PBEsol on HSE06 geometries predicts that silicon-site molybdenum (MoSi) in 4H-silicon carbide (P6₃mc) (4H polytype, charge -1, spin 3/2, on the quasi-cubic site of Si, about Cs symmetry, nucleus: Si with 4 C at 1.84 to 1.90 Å, 3.09 Å from the atom with the most spin, mean of 2 alike) (remark: the isotropic part lacks core polarization) has a Si-29 contact hyperfine constant of -23.1 MHz and an axial spin-dipolar term b of the ²⁹Si A-tensor (A∥ = a_iso + 2b) of -0.82 MHz.